{"formula": "HfO2", "sg": "Pca21", "case": "Ti on Hf's site next to interstitial H, charge -3, C1 symmetry", "xc": "PBEsol at r2SCAN's lattice", "average H–Hf bond length over 2 bonds to the defect H [Å]": 1.965}
{"formula": "Y_i in amorphous Ta₅₀Si₂₀N₃₀", "case": "starting positions at the largest voids, after relaxation, mean over sites", "xc": "RPBE on r2SCAN geometries", "remark": "not checked against measurements; a learned potential made the glass; an estimate, as the glass settled further at some sites", "dissolution energy relative to bulk Y [eV]": -0.41}
{"formula": "I on TaSi₂(101̄2), Si-terminated and precovered with 15.7 Si adatoms/nm²", "case": "surface cell area 1.53 nm²", "xc": "rev-vdW-DF2", "remark": "the surface itself rearranges; the layer rearranges into a lower form than its reference; the layer is metastable", "minimum adsorbate–surface I–Si distance [Å]": 2.50}
{"formula": "OH-terminated α-Al₂O₃(0001) with 15.3 bridging OH nm⁻²", "case": "band of the O-H stretch of weakly hydrogen-bonded OH bonded to two Al (the lower in wavenumber of 2 such; one mode per cell) at the reacting site before the step O-H* + O-SiMe2(NMe2)* → (O)2SiMe2* + HNMe2 (earlier: SiMe2(NMe2)2 binds at O-H and loses NMe2 as HNMe2), cell area 1.4 nm²", "xc": "r2SCAN+rVV10", "remark": "not checked against measurements", "IR intensity per cell with the field normal to the surface [km/mol]": 27}
{"formula": "β-Si₃N₄", "case": "Rhᵢ center, charge -2, spin 1/2, about C3h symmetry, nucleus: N with 3 Si at 1.73 to 1.78 Å and 1 Rh at 2.55 Å, 2.55 Å from the atom with the most spin, mean of 3 alike", "xc": "HSE", "remark": "this charge is never the stable one", "PAW-sphere p spin population of the atom [electrons]": 0.034}
{"formula": "CH₂ on Al/Rh-terminated RhAl(110) with 7.9 preadsorbed CH₃ per nm²", "case": "surface cell area 1.01 nm²", "xc": "r2SCAN+rVV10//rev-vdW-DF2", "remark": "the same calculation in rev-vdW-DF2 missed its lab check on clean surfaces", "formation energy relative to CH₄(g) and H₂(g) [eV]": 1.72, "adsorption energy penalty vs. the clean surface (positive = weaker binding) [eV]": 0.38}
{"formula": "(101) surface of α-cristobalite SiO₂ with 4.9 Q³ silanols/nm²", "case": "band of the O-H stretch of weakly hydrogen-bonded OH bonded to Si (the lower in wavenumber of 2 such; one mode per cell) at the reacting site before the step O-H* + Si(nPr)Cl3 → O-SiCl3* + C3H8, cell area 1.6 nm²", "xc": "r2SCAN+rVV10", "remark": "such values missed their lab check in r2SCAN+rVV10; rough for a hydrogen-bonded group", "Morse-corrected vibrational frequency [cm^-1]": 3500}
{"formula": "F-43m ZnTe containing 5.6×10²⁰ cm⁻³ of As_Te defects (3.12% of Te sites)", "case": "periodic dopant array, charge state q = 0, cell fixed to the undoped r2SCAN+rVV10 lattice, no SOC", "xc": "r²SCAN", "remark": "not checked against measurements", "distance of EF below the VB edge (undoped host, equal number of holes, jellium countercharge) [eV]": 0.160}
{"formula": "Si", "sg": "Fd3̄m", "case": "Re on Si's site at the perfect 60° dislocation, Burgers vector 1/2⟨110⟩, line along ⟨110⟩, glide plane (111), core structure: glide set, with a 5/7 ring and its core atoms paired along the line, one defect per 15.4 Å of line", "xc": "r²SCAN", "distance between Re and its closest neighboring atom at the core, charge -1 [Å]": 2.26, "net atomic charge of Re at the dislocation core from Löwdin population analysis, charge state -1 [e]": 0.04, "lowest-energy site to core center distance (q = -1) [Å]": 2.4, "ΔV/V (Voronoi) of its most favorable site in the clean core (q = -1) [%]": -7.7}
{"formula": "amorphous InGaZnO₄ surface with 6.9 OH groups per nm²", "case": "band of the Ga-O stretch of OH bonded to two Ga (the higher in wavenumber of 2 such; one mode per cell) at the reacting site after the step O-GaMe2* + H2O → O-GaMe(OH)* + CH4 (earlier: GaMe3 binds at O-H and loses Me as CH4), cell area 1.2 nm²", "xc": "GGA-PBEsol", "remark": "such values missed their lab check in r2SCAN+rVV10; one small patch, and a learned potential made the glass; the product may have lower forms", "harm. freq. [cm^-1]": 484}
{"formula": "surface reaction Rh(CH₂CHCH₂)₃(ads) → Rh(CH₂CHCH₂)₂(ads) + CH₂CHCH₂(ads) on Rh(111) at an initial CH₂CHCH₂ coverage of 1.9 nm⁻²", "case": "surface cell area 1.57 nm²", "xc": "harmonic transition-state theory on RPBE//rev-vdW-DF2", "remark": "the barrier may be far too high, as the path may not begin at the reactant's lowest pose; any barrier to entering the layer is left out; DFT didn't follow the whole path; may be too fast, as any rise to the separated fragments isn't counted", "log10 of the unblocked reaction probability per gas-surface encounter at 300 °C (no blocking by the layer)": -15.3}
{"formula": "polar orthorhombic ZrO₂ whose cation sites are 12.5% Y and 6.25% Si, with 3.12% of the O sites vacant to compensate", "case": "stress-free, Zr₂₆Y₄Si₂O₆₂ SQS supercell, one configuration", "xc": "r2SCAN+rVV10", "⟨δ_polar⟩ of the anions from fluorite sites [Å]": 0.229}